Simulation summary

MgHf2Zr (space group P4mm) | r²SCAN | unit cell dimension a: 3.128 Å | c-axis lattice parameter: 9.240 Å | density ρ: 8.677 g/cm³ | mean nearest-neighbour distance: 3.109 Å | minimum distance between any two atoms: 3.090 Å
Ni2SiO4 (space group Fd-3m), S substituting for O, 1 in 16 | r²SCAN | unit cell dimension a: 8.166 Å | average distance from the dopant site to its nearest neighbor: 2.084 Å | volume change per atom: 4.670 %
AuCu2InSn4 (space group P-3m1), copper-site palladium, 1 in 8 | r²SCAN | unit cell dimension a: 4.356 Å | c-axis lattice parameter: 10.77 Å | mean dopant-site bond length (CN = 8): 2.766 Å | volume change per atom: 0.404 %
AuCuSn2 (space group R-3) | r²SCAN | unit cell dimension a: 7.375 Å | c-axis lattice parameter: 15.91 Å | density ρ: 9.932 g/cm³ | mean nearest-neighbour distance: 2.637 Å | minimum distance between any two atoms: 2.579 Å
α-Zn3V2O8, vanadium-site tellurium, 1 in 4 | HSE06 | unit cell dimension a: 6.152 Å | unit-cell parameter b: 11.81 Å | c-axis lattice parameter: 8.349 Å | mean dopant-site bond length (CN = 4): 1.941 Å | volume change per atom: 4.239 %
YAgSn, (10-10)-oriented film, about 8 Å thick | PBEsol | unit cell dimension a: 4.665 Å | unit-cell parameter b: 7.293 Å | mean nearest-neighbour distance: 2.877 Å | geometric thickness (center to center of the outermost atoms): 6.774 Å
Mn (space group Fm-3m), iron substitutional, 1 in 27 | r²SCAN | unit cell dimension a: 3.468 Å | mean dopant-site bond length (CN = 12): 2.442 Å | volume change per atom: -0.195 %
ZrTaNb2 (space group P4/mmm), niobium-site tungsten, 5% W | r²SCAN | unit cell dimension a: 3.335 Å | c-axis lattice parameter: 6.891 Å | mean dopant-site bond length (CN = 14): 3.092 Å | volume change per atom: -0.408 %